Simulation summary

We ran r2SCAN meta-GGA on ReNi5 (Cmmm) and found that its density is 11.97 g/cm³, its mean distance to the nearest neighbour is 2.480 Å, its lattice constant a is 3.542 Å, its lattice constant b is 10.56 Å, its lattice constant c is 3.558 Å and its mean distance from the Re site to its 12 nearest neighbours is 2.496 Å.
We ran r2SCAN meta-GGA on NbVMo2 (F-43m, no. 216) and found that its density is 8.975 g/cm³, its mean distance to the nearest neighbour is 2.722 Å, its lattice constant a is 6.287 Å and its mean distance from the V site to its 8 nearest neighbours is 2.722 Å.
When AuPdSb (F-43m) is calculated with r2SCAN meta-GGA, the density is 11.02 g/cm³, the mean distance to the nearest neighbour is 2.750 Å, the lattice constant a is 6.351 Å and the mean distance from the Pd site to its 4 nearest neighbours is 2.750 Å.
When Ti2Cu2C (R-3m, no. 166) is calculated with r2SCAN meta-GGA, the density is 6.050 g/cm³, the mean distance to the nearest neighbour is 2.233 Å, the lattice constant a is 3.022 Å, the lattice constant c is 24.45 Å and the mean distance from the Cu site to its 13 nearest neighbours is 2.831 Å.